{"compound": "Nb14VSn", "space_group": "P4/mmm", "system": "Mo substituting for Nb (site 3 of 5), 1 in 28", "method": "optB88-vdW", "density of states within about 0.4 eV of the Fermi energy [states/eV per atom]": 1.130}
{"compound": "tau-manganese aluminum", "system": "Cd_Al, 1 out of 16", "method": "r²SCAN+rVV10", "density of states within about 0.4 eV of the Fermi energy [states/eV per atom]": 0.546, "spin polarization around the Fermi energy [%]": -37.68, "maximum spin magnetic moment on a single atom [Bohr magnetons]": 3.062}